## OH adsorption on Si(100)-2×1 with a single H on each atom of every dimer, associative (non-dissociative) adsorption at 0.85 nm⁻²
r2SCAN+rVV10 results
remark: a bond of the surface opens
adsorbate-induced shift of the vacuum level: -0.17 eV
absolute net spin population of the adsorbate from Hirshfeld analysis: 0.01 μB